First-principles data

compound  case  functional  remark  Ru 3d5/2 core-level binding energy relative to EF (calibrated against one experimental peak) [eV]  Ru 3d5/2 binding energy shift relative to the substrate peak [eV]
Ru(0001), with a quarter layer of O in hcp hollows (2×2)  surface Ru atom (bonded to 9 Ru, and to O and C of the adsorbate; 1.2 Å below the adsorbate-free surface's top heavy atom; one of 2 alike) beside intact adsorbed RuCpEt(CO)2, coverage 0.99 per nm²  RPBE ΔSCF on r2SCAN+rVV10 geometries  its lab check passed, but had no case like this; at best metastable, as a reacted form is lower  279.80  -0.19